Q: What does HSE06 give for the (10-10) surface of Y2ScN3 (P-3m1) (ending in YN over ScN, from the bulk band edges)?
A: The IP is 3.73 eV.

Q: What does HSE06 give for a (01-120) slab of ordered Hg0.2Cd0.8Se (R3m) (HgCd4Se5-terminated, with HgCd4Se5 beneath, from the bulk band edges)?
A: The IP is 6.04 eV.

Q: What does r2SCAN give for a (10-2) slab of hafnium selenite (P2_1/c) (O-terminated, with O and O beneath, from the bulk band edges)?
A: The IP is 8.30 eV.

Task: estimate the HSE06 result for a (101) slab of Al4CON2 (I-42m) (terminated by half a layer of O, with Al beneath, from the bulk band edges).
Answer: IP 5.87 eV

Task: estimate the r2SCAN result for a (100) slab of pyrite-type SiN2 (N-terminated, with Si beneath, from the bulk band edges).
Answer: IP 6.81 eV

Q: What does HSE06 give for a (11-4) slab of MnZn4Te5 (Cm) (MnZn4Te5-terminated, with MnZn4Te5 beneath, from the bulk band edges)?
A: The IP is 5.75 eV.

Q: What does HSE06 give for a (311) slab of half-Heusler SnAuY (F-43m) (terminated by half a layer of Au, with Y beneath, from the bulk band edges)?
A: The IP is 3.06 eV.

Q: What does HSE06 give for a (01-11) slab of Ta6Mg3O11 (P-3m1) (terminated by half a layer of Mg, with Ta4O5 beneath, from the bulk band edges)?
A: The IP is 4.58 eV.

Task: estimate the HSE06 result for a (001) slab of t-barium tetrafluorostannate (Sn-terminated, with 2 F beneath, from the bulk band edges).
Answer: IP 6.28 eV

Q: What does r2SCAN+rVV10 give for a (10-11) slab of Ca2BaSe3 (P-3m1) (terminated by half a layer of Se, with Ca, Se and Ba beneath, from the bulk band edges)?
A: The IP is 5.04 eV.

Q: What does HSE06 give for a (001) slab of Ca3AsN (Pnma) (terminated by 2 Ca, with Ca beneath, from the bulk band edges)?
A: The IP is 2.13 eV.

Task: estimate the r2SCAN result for a (100) slab of magnesium silicon phosphide (Pna2_1) (P-terminated, with Mg beneath, from the bulk band edges).
Answer: IP 5.73 eV

Q: What does r2SCAN give for a (001) slab of Cs2Al2O9P2 (P-1) (O-terminated, with Cs beneath, from the bulk band edges)?
A: The IP is 6.72 eV.

Task: estimate the r2SCAN+rVV10 result for a (01-1) slab of SnAg2BaTeSe3 (P1) (terminated by half a layer of Ba, with Se beneath, from the bulk band edges).
Answer: IP 3.23 eV

Q: What does HSE06 give for a (110) slab of niobium iron antimonide half-Heusler (NbFeSb-terminated, with NbFeSb beneath, from the bulk band edges)?
A: The IP is 4.38 eV.

Q: What does r2SCAN give for a (010) slab of β-tin(II) pyrophosphate (Sn-terminated, with O beneath, from the bulk band edges)?
A: The IP is 5.78 eV.